Simulation summary

When calcium tin selenide (Ca3SnSe4) (space group Pmmm) is calculated with GGA-PBEsol, the calculated widest gap near the Fermi level is 1.108 eV and the calculated gap between filled and empty levels is 1.108 eV.
When titanium molybdenum telluride (TiMoTe4) (space group P-6m2) (under +1.5% of biaxial strain in the (0001) plane) is calculated with rev-vdW-DF2, the lattice constant a is 3.691 Å and the lattice constant c is 13.64 Å.
When an Y-for-Mg substitution in magnesium gallium phosphide (MgGa2P2) (space group P6_3/mmc) (25% Y) is calculated with WC, the density of states within about 0.4 eV of the Fermi level is 0.156 states/eV per atom.
We ran PBE+D3(BJ) on neutral Se on the S site in Al2SeS (space group R3m) (28-atom cell) and found that its mean outward shift of the defect site's first shell of neighbours is 0.060 Å and its largest shift of a host atom is 0.065 Å.
When TiVZrHfO8 (space group Pm) is calculated with GGA-PBEsol, the energy of formation is -3.1 eV/atom.
We ran GGA-PBE on a Ga-for-Ti substitution in silver cadmium titanium oxide (Ag2CdTiO4) (space group P-3m1) (1 in 4) and found that its density of states within about 0.4 eV of the Fermi level is 0.636 states/eV per atom.
We ran GGA-PBEsol on Sc3B5P8 (space group Pm) and found that its volume is 14 Å³/atom.
When the (10-10) facet of aluminum indium gallium antimonide (Al2InGa3Sb6) (space group P31m) (13.1 Å film) is calculated with PET-OMAD-S (machine-learned potential), the surface energy is 0.5 J/m2.
We ran GGA-PBEsol on the Fe-Co compound FeCo2 (space group P-3m1) and found that its lattice constant a is 2.473 Å and its lattice constant c is 6.097 Å.
When a Zn-for-Cu substitution in Ru-Cu-Al compound RuCuAl4 (space group R-3m) (25% Zn) is calculated with r²SCAN, the density of states within about 0.4 eV of the Fermi level is 0.370 states/eV per atom.
We ran SCAN on Sn2GeSe6 (space group C2/m) (remark: doubtful: it includes the strain energy of another functional's geometry) and found that its energy of formation is -0.3 eV/atom.
When the (11-20) surface of CdZn4Te5 (space group R3m) (4.3 Å film) is calculated with GGA-PBEsol, the electron affinity is 3.1 eV.
When a (110) film of Co2GaAl (about 8 Å thick) is calculated with GGA-PBEsol, the lattice constant a is 4.010 Å, the lattice constant b is 5.643 Å, the mean distance to the nearest neighbour is 2.421 Å and the height between the outermost atoms is 6.496 Å.
When a Ta-for-Ti substitution (site 2 of 2) in tungsten titanium carbide (WTi3C4) (space group R-3m) (1 in 12) is calculated with GGA-PBE, the density of states within about 0.4 eV of the Fermi level is 0.306 states/eV per atom.
When aluminum gallium nitride (Al3GaN4) (space group P-43m) is calculated with GGA-PBEsol, the density is 4.010 g/cm³, the mean distance to the nearest neighbour is 1.902 Å, the lattice constant a is 4.407 Å, the mean distance from Ga to its 4 nearest neighbours is 1.949 Å and the mean distance from Al to its 4 nearest neighbours is 1.895 Å.
We ran GGA-PBEsol on a neutral Ti vacancy (site 2 of 2) in titanium iridium palladium silicide (Ti2IrPdSi4) (space group Pm) (32-atom cell) and found that its density of states within about 0.4 eV of the Fermi level is 0.477 states/eV per atom.
When a (110) film of GaSb (about 9 Å thick, with N for the outermost Sb) is calculated with LDA, the work function is 5.0 eV.
We ran GGA-PBE on the (0001) surface of AgCu3O2 (space group R-3m) (12.5 Å film) and found that its ionization energy is 5.3 eV.
When the (001) facet of iridium palladium nickel germanide (IrPd2NiGe2) (space group P-4m2) (19.1 Å film) is calculated with r2SCAN+rVV10, the density of states within about 0.2 eV of the Fermi level is 0.408 states/eV per atom.
We ran GGA-PBEsol on a Cd-for-Pd substitution (next to 2 Pd, 2 Pt and 6 Si) in iridium platinum palladium silicide (IrPtPd2Si4) (space group Pm) (25% Cd) and found that its density of states within about 0.4 eV of the Fermi level is 0.260 states/eV per atom.
We ran r²SCAN on an isolated sheet of MoSSe (space group P-3m1) (1 layer) and found that its calculated smallest direct gap is 1.765 eV.
We ran MEAM (force field) on the (11-20) surface of NbC (space group P63/mmc) (4.7 Å film) and found that its surface energy is 2.7 J/m2. Measurements on NbC (Fm-3m) find a mean surface energy of 2.35 J/m².
When In2Ga3BAl2P8 (space group Pm) is calculated with GGA-PBEsol, the mean electron mass is 0.34 m_e.
When the (110) facet of molybdenum monoarsenide (MoAs) (space group I4_1md) (7.1 Å film) is calculated with GGA-PBE, the work function is 4.4 eV.